Computed values

Compound & Symmetry & System & Functional & Remark & Result \\
\hline
rhombohedral YOF & R-3m & interstitial Ti, with the pure elements as reservoirs & hybrid DFT (HSE06) & a lower state may be missing; a hybrid suits this metal reservoir poorly; not checked against measurements & formation energy (E$_F$ = E$_g$/2) 0.70 eV; thermodynamically stable charge state at E$_F$ = E$_{VBM}$ + E$_g$/2 2 e; defect formation energy of the +4 charge state for E$_F$ at the valence band edge -10.41 eV; defect formation energy of the +3 charge state for E$_F$ at the valence band edge -8.24 eV; defect formation energy of the +2 charge state for E$_F$ at the valence band edge -5.93 eV; defect formation energy of the +1 charge state for E$_F$ at the valence band edge -0.80 eV \\
wurtzite-structure AlN containing 25 at.% magnesium and 25 at.% zirconium relative to total cations & - & stress-free, Al$_{24}$Mg$_{12}$Zr$_{12}$N$_{48}$ SQS supercell, one configuration & DFT-LDA & - & low-frequency dielectric constant for E ⊥ c, clamped cell 10.54; static relative permittivity ε$_r$ along c at constant strain 17.62 \\
amorphous In-Ga-Zn oxide (In:Ga:Zn = 1:2:1) & - & O atom (neighbours Ga at 1.81 Å (which has 4 O), Zn at 1.95 Å (4 O), In at 2.28 Å (4 O); 3.19 Å from the defect) at an O vacancy (charge 0; the missing O was bonded to 1 In and 2 Ga; nearest metals Ga at 1.4 Å, In at 1.7 Å, Ga at 2.9 Å, Zn at 3.3 Å and Ga at 3.4 Å) & r2SCAN with half a core hole & such values missed their lab check; a learned potential made the glass & defect-induced shift of the same atom's O K-edge onset -0.47 eV; E$_{centroid}$(with defect) − E$_{centroid}$(without defect) for the same atom's O K-edge absorption -0.07 eV \\
freestanding ZrO$_2$ membrane with (100) faces and 8 cation layers, derived from the tetragonal P42/nmc polymorph & - & planes indexed using lattice constants 3.6, 3.6, 5.2 Å, after adsorption of 3 HCl on each face of the 37 Å² cell & PBEsol on r2SCAN+rVV10 geometries & not checked against measurements & E$_{surf}$ (mean of both faces, relative to the crystal and free HCl at 0 K) -0.44 J m⁻²; formation energy relative to monoclinic P21/c bulk and gas-phase HCl at 0 K -49.1 meV per cation; energy of the parent bulk crystal relative to the bulk monoclinic (P21/c) phase 78.7 meV per cation \\
polar orthorhombic (Pca21) HfO2 with Y on 12.5% of the cation sites and compensating vacancies on 3.12% of the O sites, with the dopants filling adjacent cation planes in turn, normal to the polar phase's a axis & - & stress-free, Hf28Y4O62 cell & r2SCAN+rVV10 & - & average Bader charge of Y 2.24 e; average Bader charge of Hf 2.72 e; average Bader charge of O -1.38 e \\
low-density amorphous structure of InGaZnO$_4$ at 5.53 grams per cubic centimetre & - & O atom (bonded to 1 Ga and 2 Zn; 3.47 Å from the defect) at interstitial H (charge +1; as a hydroxyl; nearest metals In at 2.5 Å, Zn at 2.6 Å, Zn at 2.8 Å, Ga at 2.9 Å and Zn at 3.2 Å) & DFT (r2SCAN) & not checked against measurements; a learned potential made the glass; without the cell's charged background, about 0.2 eV higher per unit of positive charge; with the core hole its sign may differ & initial-state O 1s binding energy relative to the average for oxygen in the defect-free film -0.12 eV; initial-state contribution to the O 1s binding energy shift, referenced to the same atom with no defect present -0.01 eV \\
amorphous Al2O3 on amorphous InGaZn4O7 & - & O atom (bonded to 2 Al at 1.83 to 2.03 Å and 2 Zn at 1.96 to 2.00 Å; bonded to the added Al; 0.6 Å into the amorphous InGaZn4O7 from the interface) at Al on Zn's site with added H (charge +2; 2.2 Å into the amorphous InGaZn4O7 from the interface) in a stack & PBEsol ΔSCF on HSE06 geometries & atoms' shifts narrowly missed their lab check; one small model of the interface; includes a wider rearrangement of the stack & O 1s chemical shift from the average binding energy in the bulk-like region of the amorphous InGaZn$_4$O$_7$ in the absence of the defect 1.28 eV; initial-state contribution to the O 1s core-level shift relative to the mean line position inside defect-free amorphous InGaZn$_4$O$_7$ 0.68 eV; total minus initial-state O 1s BE shift, both measured from the mean line inside the amorphous InGaZn$_4$O$_7$ with the defect absent 0.60 eV \\
cerium-doped HfO$_2$, monoclinic P21/c polymorph, 6.25% cation-site doping & - & in-plane lattice fixed to the polar phase's (001) plane at +1% biaxial strain, most stable orientation of this phase, one Hf$_{30}$Ce$_2$O$_{64}$ special quasirandom structure & r2SCAN+rVV10 & not checked against measurements & calculated E$_g$ (counting any defect levels) 2.48 eV \\
reaction Ti(N(CH3)2)4* → Ti(N(CH3)2)3* + N(CH3)2* on Si-terminated C54-TiSi2(111) precovered with 8.8 Si per nm² & - & simulation cell of 1.82 nm² in the surface plane & rev-vdW-DF2 & this method missed its lab check on clean surfaces' barriers; the barrier may be far too high, as the path may not begin at the reactant's lowest pose; the search may have missed a lower arrangement of the layer; DFT didn't follow the whole path & forward barrier E$_a$,fwd, referenced to the adsorbed reactant 0.84 eV; E$_{TS}$ relative to the gas-phase reactant -0.83 eV \\
decomposition of CH$_2$* into CH* and H* over the Mo/Si-terminated (110) facet of MoSi$_2$ in its tetragonal phase & - & - & RPBE//rev-vdW-DF2 & - & forward barrier E$_a$,fwd, referenced to the adsorbed reactant 0.20 eV \\
the reaction SiCl3F* → SiCl3* + F* on Si-terminated NbSi2(10-12) & - & - & harmonic transition-state theory on optB88-vdW//rev-vdW-DF2 & the same calculation in rev-vdW-DF2 missed its lab check on barriers; the saddle is mainly another motion than the bond's breaking & log10 k$_f$(200 °C) in s⁻¹ 5.3; log10 k$_f$(300 °C) in s⁻¹ 6.5; log10 k$_f$(400 °C) in s⁻¹ 7.3; log10 of the reverse rate coefficient in s⁻¹ per surface site at 300 °C, for unit coverages of the reacting species 2.8; log10 of the reactive sticking coefficient at 300 °C -5.6 \\
amorphous indium gallium oxide with an atomic In:Ga ratio of 1:5 & - & O atom (bonded to 3 Ga; 2.58 Å from the defect) at an O vacancy holding one H (charge -1; as H on metal; the missing O was bonded to 3 Ga; nearest metals Ga at 1.8 Å, Ga at 1.9 Å, Ga at 2.2 Å, Ga at 3.3 Å and Ga at 3.9 Å) & HSE06 on r2SCAN geometries & such values missed their lab check; a learned potential made the glass; metals trap two of the electrons, and in HSE06 such forms are almost never as stable as charge +1 & ¹⁷O NMR quadrupolar coupling parameter C_Q 6.49 MHz \\
an isolated pair of neutral As and Ag atoms & - & lowest electronic state found, head-on collision, by centre-of-mass energy & scalar-relativistic r2SCAN & not checked against measurements & distance of closest approach at 1 eV 1.872 Å; distance of closest approach at 3 eV 1.770 Å; distance of closest approach at 10 eV 1.586 Å; distance of closest approach at 30 eV 1.368 Å; distance of closest approach at 100 eV 1.116 Å; distance of closest approach at 300 eV 0.887 Å \\
180° polarization domain wall on (10$\bar{1}$0) in wurtzite-structure InN & - & zigzag inversion domain boundary IDB* & r2SCAN+rVV10 & not checked against measurements; one structure has almost no gap; small changes of the gap are unreliable & calculated E$_g$ (of a single domain, on the supercell's k-mesh) 0.07 eV; calculated E$_g$ (with the walls, on the supercell's k-mesh) 0.08 eV; VBM shift relative to a single domain 0.01 eV; conduction band minimum relative to that of a single domain 0.02 eV \\
amorphous In-Ga-Zn oxide (In:Ga:Zn = 3:1:2) & - & H atom (of a hydroxyl; nearest O at 0.979 and 1.80 Å; its O has Zn at 2.14 Å (which has 5 O), In at 2.15 Å (6 O), In at 2.57 Å (6 O)) at interstitial H (charge +1; as a hydroxyl; nearest metals Zn at 2.4 Å, In at 2.5 Å, In at 2.7 Å, Ga at 3.0 Å and In at 3.0 Å) & DFT (r2SCAN) & such values missed their lab check, which had only other elements; a learned potential made the glass & C_Q(²H) 0.251 MHz; asymmetry parameter of the nuclear quadrupole interaction 0.04 \\
180°-twisted heterobilayer of PtSe$_2$ atop SnS$_2$ sliding from the stacking sequence AbC AcB to AbC BaC & - & bottom-up stacking notation, uppercase anions, strained into a commensurate 1×1 cell & HSE06-D3(BJ) on r2SCAN+rVV10 geometries & not checked against measurements & Δ(V$_{vac}$,top − V$_{vac}$,bottom) -138.0 mV; switchable 2D sheet polarization (half the size of the change in dipole per area normal to the plane) 0.611 pC/m \\